SrBe3O4 (P-62c) by GW (G0W0 from r²SCAN) → calculated band-gap energy 6.78 eV
Np-Fe-Al compound NpFe₄Al₈ (I4/mmm) by r2SCAN → magnetic moment per atom 0.28 μ_B/atom
KCoO2 (I-42d) by HSE06 → calculated band-gap energy 2.81 eV
ordered Ba₀.₅Ca₀.₅SO₄ (P-3m1) by HSE06 → calculated band-gap energy 7.19 eV